{"compound": "pair of bare Ru(0001) and, as its reference, amorphous SiO2 with 4.1 OH/nm²", "system": "initial uptake of MoCl5 after the inhibitor aniline (100 Pa; a layer with a one-molecule gap in each cell wherever it stays), p_precursor = 10 Pa", "method": "transition-state theory on r2SCAN+rVV10 (no better than guessing on published processes)", "remark": "this method missed its lab check on sticking probabilities; first steps on ideal surfaces, not a film's selectivity; one patch of a glass that a learned potential made; the slab has a lower form; this approach missed its lab check on selectivity; uptake on Ru(0001) may be too high; uptake on SiO2 may be too low", "lg of the substrate-to-substrate uptake rate ratio, Ru(0001) divided by SiO2, T = 250 °C": 1.0, "lg of the substrate-to-substrate uptake rate ratio, Ru(0001) divided by SiO2, T = 400 °C": 1.8, "lg of the substrate-to-substrate uptake rate ratio, Ru(0001) divided by SiO2, T = 550 °C": 2.2}